An O atom (neighbours Zn at 1.87 Å (which has 4 O), Zn at 1.91 Å (4 O), In at 2.00 Å (5 O)) in a-In-Zn-O (cation ratio In:Zn = 1:1) (sample 1, generated by quenching, no defect introduced) was studied in LAK ΔSCF on r²SCAN geometries (remark: not checked against measurements; a learned potential made the glass), where its O 1s core-level shift (CLS) from the mean O binding energy in the pristine film equals -0.17 eV.